Computed values

[r2SCAN ΔSCF on r2SCAN+rVV10 geometries] bare monoclinic ZrO2(-111), Cl atom (bonded to Si) of intact adsorbed SiHCl3, coverage 0.75 per nm² (remark: not checked against measurements; at best metastable, as a reacted form is lower): Cl 2p3/2 core-level shift (CLS) from the line of Cl bound to Si in gas-phase SiHCl₃ = -2.47 eV, initial-state contribution to the chlorine 2p3/2 chemical shift from chlorine bonded to silicon in SiHCl₃ vapour = -1.11 eV, Cl 2p3/2 BE shift due to final-state effects, referenced to Cl bound to Si in SiHCl₃ vapor = -1.36 eV
[PBEsol ΔSCF on r2SCAN+rVV10 geometries] bare Ta(110), Cl atom (bonded to 3 Ta of the surface; one of 3 alike) of reacted WCl5 (split into ClW (on Ta) and 4 × Cl (on Ta)), coverage 0.81 per nm² (remark: not checked against measurements; other products may be lower): Cl 2p3/2 BE shift (after adding the work function of the surface without adsorbates, reference: Cl attached to H in HCl vapor) = -2.86 eV